Formula	Space group	Case	observed	Theory	Remark	Electron effective mass [m₀]
C29H23OP	Cc	under 1 GPa pressure	-	rVV10	doubtful	6.27
ZnCdSSe	R3m	+2.25% shear, axes [1-100] and [0001]	-	r2SCAN meta-GGA	-	0.14
CdInGaGeN4	I-4	-3% uniaxial strain along [100]	-	LAK	-	0.14
VNbCaO6	Cm	-	-	TASK	doubtful	2.61
FeSi2	Cmce	under 2 GPa pressure	-	HSE06 hybrid DFT	doubtful: two programs disagree under PBEsol	2.73
Bi2CdO4	C2/m	-	-	r2SCAN+rVV10	doubtful	0.68
TiPb2SiO6	P4/mmm	-	-	TASK	doubtful	0.69
MnCu2Cl4	I-4	-	-	DFT (PBEsol)	-	2.28
C16H22S8	P-1	-	-	r2SCAN+D3(BJ)	-	1.86
GeZr3SnO10	R3m	constrained to the HfZr3SnO10 lattice	-	r2SCAN meta-GGA	-	0.78
SiO2	Cc	-0.75% (001) biaxial strain	SiO2 (amorphous): electron mass 0.5 m_e (film, tunnelling effective mass, thermally grown thin oxide, Fowler-Nordheim tunnelling)	DFT (PBEsol)	-	0.55
Ca2LaNbO6	P21/c	-	-	DFT (PBEsol)	-	1.11
C10H15N3O8	P1	-	-	revTPSS	doubtful	4.61
BeCdPb2Se4	P3m1	-	-	r2SCAN meta-GGA	-	0.76
Sc4InN5	I4/m	+1.5% (001) biaxial strain	-	r2SCAN meta-GGA	doubtful	0.55
SbOBr	P4/nmm	+4.5% biaxial strain in the (001) plane	-	r2SCAN+rVV10	-	0.34